Simulation summary

Compound  Symmetry  Functional  Largest persistent d-electron local moment in the paramagnet [μB]  Largest instantaneous d-shell magnetic moment [μB]  m*/m_band
Al2 Pt3 Rh1 Y2  P3m1  PBEsol+DMFT  0.034  1.128  1.013